Simulation summary

Calculations on a fluorine-for-oxygen substitution (F_O) (next to 6 Mg) in rhombohedral Mg3Zn2O5 in R-3m, no. 166 (6.67% F-doped) with PBEsol yield a cell length a of 3.031 angstrom, a cell length c of 37.01 angstrom, a mean dopant-site bond length (CN = 6) of 2.254 angstrom and a relative change in volume per atom of 3.364 %.